SrB2O4 [Pbcn], (001) surface plane / r2SCAN / valence band maximum below the vacuum level 6.18 eV
K4NaIn2SbTe4S4 [P-42m] / r2SCAN+rVV10 / computed band gap 1.86 eV
Ba5Ge3 [I4/mcm] / r2SCAN / formation energy per atom -0.64 eV/atom
MgTe [P4/nmm] / r2SCAN+rVV10 / rigidity modulus 12 GPa / Young's modulus E 28 GPa